When tetragonal BiPt2Y2 in P4/mbm, no. 127 is calculated with GGA-PBEsol, the formation energy is -1.1 eV per atom.

We ran GGA-PBEsol on a neutral missing Ti atom in tetragonal SnNb2Ti in P42/mmc, no. 131 (32-atom cell) (remark: doubtful: the average over energy may be far from the value at the Fermi level itself, and can even change the other way) and found that its density of states within about 0.4 eV of the Fermi level is 1.165 states/eV per atom.

We ran WC on orthorhombic Cs2SeS2 in Cmc21, no. 36 (remark: doubtful: it includes the strain energy of another functional's geometry) and found that its formation energy is -0.9 eV per atom.

We ran r²SCAN on Li substituting for In (6-fold site) in trigonal In3Pd2 in P-3m1, no. 164 (1 in 18) and found that its change in volume per atom is -0.744 %.